DFT results

r2SCAN+rVV10 gives the reaction Ta-N + HBr → Ta-Br + H-N of one molecule with one Ta-N bond in Ta3N5 with an amorphous structure (at one 1.94 Å Ta–N bond chosen for a low-energy product, with the attacked Ta bonded to 5 N and the leaving N bonded to 3 Ta at 100° and 102° to the bond, in the product) (remark: a learned potential made the glass; other bonds change too; the molecule falls apart with no barrier; the attacked bond doesn't fully break) a d(Ta–N) between the attacked and leaving atoms of 2.05 Å, a distance between the attacked Ta and the Br of the molecule of 3.09 Å, an interatomic distance between the reacting molecule's Br and the migrating H of 3.01 Å and an interatomic distance between the departing N and the migrating H of 1.02 Å.